First-principles data

At the PBEsol level, TaNb2SiC4 (P3m1) shows an electronic density of states near the Fermi level (within about 0.4 eV) of 0.414 states/eV per atom.
According to r²SCAN, MgMnZn4Se6 (P-6) has a largest on-site spin moment of 4.400 μB.
At the r²SCAN level, orthorhombic SnAl4Au3Y2 (#21) shows a lattice parameter a of 6.063 Å, a lattice constant b of 6.064 Å and a c of 10.94 Å.
According to rev-vdW-DF2, tetragonal GaPt6Hf (#123) has an electronic density of states near the Fermi level (within about 0.4 eV) of 0.476 states/eV per atom.